Computed values

At the HSE06 with spin–orbit coupling level, Ba2SrBN3 (space group P4/mmm, No. 123) shows a undoped Seebeck coefficient (a, 900 K) of -692 μV/K and a undoped Seebeck coefficient (c, 900 K) of 566 μV/K.

According to r2SCAN with spin–orbit coupling, n-type carriers in Sr3Rh8B6 (space group Fmmm, No. 69) (remark: The undoped crystal's own electrons and holes change the coefficient by 10 μV/K or more up to 10²¹ per cm³ at 300 K, up to 10²¹ at 600 K and up to 10²¹ at 900 K, and the second set's often at heavier doping and lower temperature too. Those values, of which some even have their sign reversed, hang on the overlap, and on giving electrons and holes the same relaxation time. r2SCAN can close a real gap) has a Seebeck coefficient at 600 K (doping 1e+18 per cm³) of 3 μV/K and a Seebeck coefficient at 600 K (doping 1e+19 per cm³) of 3 μV/K.

According to r2SCAN, osmium digermanide (space group C2/m, No. 12) has a field gradient Vzz (Os) of 22.8 ×10²¹ V/m², a field gradient's asymmetry (Os) of 0.67, a quadrupole coupling size (Os) of 474 MHz and a highest NQR line (Os) of 254 MHz.

According to r2SCAN, K2CaSi2O5(CO3) (space group P6322, No. 182) (evaluated at temperature T = 300 K) has a lattice thermal conductivity (a) of 2.8 W/(m K), a lattice thermal conductivity (b) of 2.8 W/(m K) and a lattice thermal conductivity (c) of 1.5 W/(m K).